r2SCAN+rVV10 run on Mg3MoO6 in R3 finished: volume = 10.3 Å3/atom